Simulation summary

monoclinic Co1 Mo6 W1 [C2/m] by GGA-PBEsol (remark: not the ground state; doubtful: the cell and its end members may not have kept one structure) => alloy formation enthalpy from the Immm parent compounds WMo3 and CoMo3 15.03 meV/atom